compound, symmetry, system, theory, remark, result
PdNiCu4, -, "(110) film, about 9 Å thick, with Ag for the outermost Cu", HSE06, doubtful, "near-Fermi-level density of states (DOS, window half-width ≈ 0.2 eV) 0.280 states/eV per atom"
HgSe, Pnma, "freestanding sheet, 2 layers", rVV10, -, cleavage energy E_cl 0.52 J m-2
CrB-type ScGa(100), -, 15.8 Å film, HISS, -, "near-Fermi-level density of states (DOS, window half-width ≈ 0.2 eV) 0.614 states/eV per atom"
TaNbAu4, Cmmm, -, PBEsol, -, v_t (polycrystal) 2.074 km s⁻¹; Debye temperature Θ_D from the average sound velocity 270.7 K
MgZnSi2O6(110), C2/c, 12.9 Å film, LDA, -, calculated bandgap 3.26 eV
Ca3Au9Sn2(010), C2/m, 10.4 Å film, r2SCAN+SOC, doubtful, "near-Fermi-level density of states (DOS, window half-width ≈ 0.2 eV) 0.368 states/eV per atom"
K5HBr4, I4/mmm, "Rb replacing K (next to 6 Br), 1 in 15", HSE06, -, calculated largest spacing between adjacent energy levels near the Fermi level 4.136 eV; calculated energy separation between the highest filled and lowest empty states 4.136 eV
LaRu2GeN, Cmcm, -, PET-MAD-S 1.6 (machine-learned potential), -, ΔE_f -0.70 eV per atom